| Formula | Space group | Case | Method | Remark | Result |
|---|---|---|---|---|---|
| Sb ad-cluster of 4 atoms on Ru(0001) | - | lowest form found, unreacted with the surface | RPBE | the same calculation in r2SCAN+rVV10 missed its lab check; a larger cell may hold a lower, longer shape | binding energy per atom against isolated adatoms (positive if bound) 0.01 eV; energy to detach one atom as an isolated adatom -0.08 eV; binding energy per atom against free atoms (positive if bound) 3.93 eV; energy to split into adsorbed clusters of 2 and 2 atoms -0.07 eV |
| HfO₂ with the monoclinic P21/c structure, Be acceptors on 3.12% of the cation sublattice, O-site vacancies (1.56%) providing charge compensation | - | clamped to the polar phase's (001) plane at -2% biaxial strain, in its own lowest orientation, one quasi-random Hf31BeO63 cell | r²SCAN+rVV10 | - | density 10.202 g/cm³; effective polar phonon frequency 363 cm-1 |
| SiH₃F/PtSi(011), Si-terminated, axes b < a < c | - | - | rev-vdW-DF2 | - | F-Si bond length within the adsorbate 1.61 Å; Si-H bond length within the adsorbate 1.49 Å |
| free-standing α-Al₂O₃ in the corundum structure (R3̄c, (112̄0) slab, thickness = 6 cation layers) | - | indexed on a 4.8 × 4.8 × 13.0 Å cell, with 2 H2O taken up on each face per 36 Å² cell | r²SCAN+rVV10 | this method missed its lab check | surface energy (mean of both faces, relative to the crystal and free H2O at 0 K) 0.6 J/m2; energy change from the bare film (per H2O taken up, negative if favorable) -2.186 eV |
| hydroxylated monoclinic ZrO2(-111), with 4.5 bridging OH per nm² | - | reaction O-H* + Ru(dmbd)(CO)3 → O-Ru(CO)3(dmbd·H)* (Ru(dmbd)(CO)3 = tricarbonyl(2,3-dimethylbutadiene)ruthenium), 1.33 nm² cell | rev-vdW-DF2//r²SCAN+rVV10 | not checked against measurements | reaction energy (from the separated reactants to the adsorbed products, with the surface annealed) -0.26 eV |
| capture of a free electron by vapor-phase RuF₂(CO)₂ with dissociation to RuF₂(CO)⁻ + CO | - | - | ωB97M-V//ωB97X-D3(BJ) | not checked against measurements; a ground state's spin is unsure | thermochemical threshold energy at 0 K -1.60 eV |
| gaseous GeCl2(NHMe2) | - | name: dichloro(dimethylamine)germanium | ωB97M-V without VV10//ωB97X-D3(BJ) | - | dipole moment 6.06 D |
| clean (110) facet of Mo | - | reaction [O]* + Mo(CO)6 → [O]Mo(CO)5* + CO at a full inhibitor layer of CF3COOH (bound by CF3COOH → C2OF3* + O* + ½ H2; 3.9 per nm²), 1.54 nm² cell | r²SCAN+rVV10 | not checked against measurements | transition-state energy (relative to the separated reactants) 1.60 eV; activation barrier (from the adsorbed state) 2.25 eV; reaction energy (from the separated reactants to the adsorbed products) 0.65 eV; reaction energy (from the separated reactants to the separated products) 0.75 eV |
| Mo(110)/TaN/Mo(110) heterostructure with bcc Mo and a melt-and-quench TaN layer of about 10 Å | - | the lowest in energy of 3 small samples, listed from the bottom up, close-packed rows parallel | LAK + Landauer transport | the same calculation in r2SCAN missed its lab check on sharp joins of pure metals; a learned potential made the glass | specific resistance 4.69 fΩ m²; mean electron reflection probability 84.0 %; Landauer conductance per area 0.1789 ×10¹⁵ S/m² |
| amorphous Si3N4 with 4.3 NH2 and 4.3 NH per nm² | - | reaction N-H* + HfCl4 → N-HfCl3* + HCl at a full inhibitor layer of benzenethiol (bound by PhSH + NH2* → C6H5S* + NH3; 3.4 per nm²), 1.16 nm² cell, gas at 10 Pa | transition-state theory on r²SCAN+rVV10 | not checked against measurements; its edge-sharing tetrahedra may be unusually reactive; one patch of a glass that a learned potential made; the slab has a lower form; with estimated vibrations | Arrhenius activation energy of the reaction from the adsorbed state (250 °C) 1.65 eV; log10 of the prefactor of the reaction from the adsorbed state in s⁻¹ (250 °C) 10.8; log10 of the rate constant of the reaction from the adsorbed state in s⁻¹ (250 °C) -5.2; log10 of the reverse rate constant in s⁻¹ (250 °C) 12.4; log10 of the reaction probability per collision (250 °C) -18.3 |
| a-InGaZnO₄ (cooling rate 270 K/ps) | - | Ga atom (bonded to 5 O; 3.43 Å from the defect) at interstitial H (charge -1; as H on metal; nearest metals Ga at 1.7 Å, In at 2.3 Å, Ga at 2.5 Å, Ga at 2.6 Å and Zn at 3.1 Å) | HSE06 on r²SCAN geometries | such values missed their lab check; a learned potential made the glass; usually not the lowest form at this charge | quadrupole coupling C_Q of ⁷¹Ga 23.4 MHz |
| nickel monoaluminide (NiAl) | Pm3̄m | (320) facet, unreconstructed, vicinal to (110), lowest-energy edge termination in PBEsol at midway chemical potentials, whose least coordinated atom is Al with 8 neighbours, with 0.5 more Al atoms per period than the crystal and its terraces would have | DFT-PBEsol | not checked against measurements | surface energy (chemical potentials midway between the pure elements' limits) 1.9 J/m2 |